| formula | space group | functional | result | experimental value |
|---|---|---|---|---|
| zircon-type LaVO$_4$ | - | r²SCAN+rVV10 | vertical energy gap from the conduction band edge to the next band up 0.75 eV; minimum energy spacing between the highest and second-highest valence bands near the band edge 0.00 eV; m$_h$* along the lightest direction 1.90 m0; highest hole effective mass in any crystal direction 2.98 m0; energy separation between the VBM and the opposite-spin valence band edge 0.00 eV; splitting between the top two valence bands at the VBM 0.18 eV | - |
| zincblende AlSb | - | r²SCAN+rVV10 | vertical energy gap from the conduction band edge to the next band up 0.39 eV; minimum energy spacing between the highest and second-highest valence bands near the band edge 0.00 eV; m$_h$* along the lightest direction 0.38 m0; highest hole effective mass in any crystal direction 0.38 m0; energy separation between the VBM and the opposite-spin valence band edge 0.00 eV; splitting between the top two valence bands at the VBM 0.00 eV | hole mass = 0.4 m_e (zincblende, 300 K) |
| CaLa$_2$SnO$_6$ | R$\bar{3}$ | r2SCAN | vertical energy gap from the conduction band edge to the next band up 0.12 eV; minimum energy spacing between the highest and second-highest valence bands near the band edge 0.29 eV; m$_h$* along the lightest direction 1.29 m0; highest hole effective mass in any crystal direction 2.11 m0; energy separation between the VBM and the opposite-spin valence band edge 0.00 eV; splitting between the top two valence bands at the VBM 0.43 eV | - |
| ordered Mg$_{0.8}$Hg$_{0.2}$S | I$\bar{4}$ | r2SCAN | vertical energy gap from the conduction band edge to the next band up 2.84 eV; minimum energy spacing between the highest and second-highest valence bands near the band edge 0.00 eV; m$_h$* along the lightest direction 1.74 m0; highest hole effective mass in any crystal direction 1.78 m0; energy separation between the VBM and the opposite-spin valence band edge 0.00 eV; splitting between the top two valence bands at the VBM 0.00 eV | - |
| ilmenite-type CdTiO$_3$ | - | r2SCAN | vertical energy gap from the conduction band edge to the next band up 0.61 eV; minimum energy spacing between the highest and second-highest valence bands near the band edge 0.00 eV; m$_h$* along the lightest direction 1.90 m0; highest hole effective mass in any crystal direction 2.50 m0; energy separation between the VBM and the opposite-spin valence band edge 0.00 eV; splitting between the top two valence bands at the VBM 0.44 eV | - |
| ilmenite-type ZnMnO$_3$ | - | r²SCAN+rVV10 | vertical energy gap from the conduction band edge to the next band up 0.52 eV; minimum energy spacing between the highest and second-highest valence bands near the band edge 0.24 eV; m$_h$* along the lightest direction 2.37 m0; highest hole effective mass in any crystal direction 2.79 m0; energy separation between the VBM and the opposite-spin valence band edge 0.62 eV; splitting between the top two valence bands at the VBM 0.53 eV | - |
| LuYO$_3$ | Pnma | r²SCAN+rVV10 | vertical energy gap from the conduction band edge to the next band up 0.65 eV; minimum energy spacing between the highest and second-highest valence bands near the band edge 0.01 eV; m$_h$* along the lightest direction 1.25 m0; highest hole effective mass in any crystal direction 2.23 m0; energy separation between the VBM and the opposite-spin valence band edge 0.00 eV; splitting between the top two valence bands at the VBM 0.10 eV | - |
| Sr$_4$(CN$_2$)N$_2$ | Pnma | r2SCAN | vertical energy gap from the conduction band edge to the next band up 0.47 eV; minimum energy spacing between the highest and second-highest valence bands near the band edge 0.00 eV; m$_h$* along the lightest direction 2.24 m0; highest hole effective mass in any crystal direction 38.68 m0; energy separation between the VBM and the opposite-spin valence band edge 0.00 eV; splitting between the top two valence bands at the VBM 0.00 eV | - |
| AgW2SbO8 | C2/m | r²SCAN+rVV10 | vertical energy gap from the conduction band edge to the next band up 0.28 eV; minimum energy spacing between the highest and second-highest valence bands near the band edge 0.27 eV; m$_h$* along the lightest direction 0.94 m0; highest hole effective mass in any crystal direction 3.71 m0; energy separation between the VBM and the opposite-spin valence band edge 0.00 eV; splitting between the top two valence bands at the VBM 0.34 eV | - |
| CdAlSbTe | R3m | r²SCAN+rVV10 | vertical energy gap from the conduction band edge to the next band up 0.45 eV; minimum energy spacing between the highest and second-highest valence bands near the band edge 0.00 eV; m$_h$* along the lightest direction 0.31 m0; highest hole effective mass in any crystal direction 1.15 m0; energy separation between the VBM and the opposite-spin valence band edge 0.00 eV; splitting between the top two valence bands at the VBM 0.00 eV | - |
| Ca$_2$CdS$_3$ | Fdd2 | r2SCAN | vertical energy gap from the conduction band edge to the next band up 0.77 eV; minimum energy spacing between the highest and second-highest valence bands near the band edge 0.00 eV; m$_h$* along the lightest direction 3.65 m0; energy separation between the VBM and the opposite-spin valence band edge 0.00 eV; splitting between the top two valence bands at the VBM 0.08 eV | - |
| Ba$_3$V$_2$O$_8$ | R$\bar{3}$m | r2SCAN | vertical energy gap from the conduction band edge to the next band up 0.36 eV; minimum energy spacing between the highest and second-highest valence bands near the band edge 0.00 eV; m$_h$* along the lightest direction 2.21 m0; highest hole effective mass in any crystal direction 5.66 m0; energy separation between the VBM and the opposite-spin valence band edge 0.00 eV; splitting between the top two valence bands at the VBM 0.00 eV | - |